First-principles data

[transition-state theory on optB88-vdW//r2SCAN+rVV10 (no better than guessing on published processes)] W(110), with half a layer of O in threefold hollows (2×1) versus amorphous SiO2 with 4.1 OH per nm², initial uptake of HfCl4 with no inhibitor, precursor at 10 Pa (remark: r2SCAN+rVV10 missed its lab check on sticking probabilities; first steps on ideal surfaces, not a film's selectivity; one patch of a glass that a learned potential made; the limits are for a further step that takes 1 s or no time; the slab has a lower form; this approach missed its lab check on selectivity; uptake on O-covered W may be too high): lower limit of log10 of the uptake rate on O-covered W over that on SiO2 (350 °C) = -2.9, upper limit of log10 of the uptake rate on O-covered W over that on SiO2 (350 °C) = 0.1